DFT results

* monoclinic HfO2(001) slab supported on non-crystalline SiO2, Hf atom (bonded to 5 O at 1.95 to 2.12 Å; 2.1 Å from the defect's centre; 1.7 Å into the monoclinic HfO2 from the interface) at an O vacancy (charge +2; 3.5 Å into the monoclinic HfO2 from the interface) in a stack: HSE06 ΔSCF (remark: atoms' shifts narrowly missed their lab check; one small model of the interface; atoms move off their sites; the defect has rebonded away from its first site; the frozen core made Hf's shifts 21% too large in test molecules) Hf 4f core-level shift (CLS) referenced to the mean binding energy within the m-HfO2 in the absence of the defect 1.16 eV